First-principles data

At the r²SCAN+rVV10, from the Fermi surface level, Ag₂HgZn₂ (P4/mbm, No. 127) shows an average plasma frequency of 6.06 eV.

At the r²SCAN+rVV10, from the Fermi surface level, Zr₂Cl₃ (P3̄m1, No. 164) shows an average plasma frequency of 0.79 eV.

At the r²SCAN+rVV10, from the Fermi surface level, YPdGeSi (Cmcm, No. 63) shows an average plasma frequency of 4.77 eV.

At the PBEsol, from the Fermi surface level, Dy₃MgThS₇ (Cm, No. 8) shows an average plasma frequency of 1.71 eV.

At the r²SCAN, from the Fermi surface level, CsBiInCl₆ (F4̄3m, No. 216) shows an average plasma frequency of 2.56 eV.

At the r²SCAN, from the Fermi surface level, rock-salt SnP (Fm-3m) shows an average plasma frequency of 8.88 eV.

At the PBEsol, from the Fermi surface level, SrNi₂Ge (P6₃/mmc, No. 194) shows an average plasma frequency of 5.30 eV.

At the r²SCAN, from the Fermi surface level, SrHo₂Te₃ (P3̄m1, No. 164) shows an average plasma frequency of 2.95 eV.

According to r²SCAN, from the Fermi surface, ScTiCu₃ (I4mm, No. 107) has an average plasma frequency of 3.57 eV.

At the r²SCAN+rVV10, from the Fermi surface level, PbBi₃Sb₆ (R3m, No. 160) shows an average plasma frequency of 3.32 eV.

According to r²SCAN, from the Fermi surface, GaAl4 (P-3m1) has an average plasma frequency of 9.93 eV.

According to r²SCAN+rVV10, from the Fermi surface, GaSn2Ge2 (I-4) has an average plasma frequency of 7.52 eV.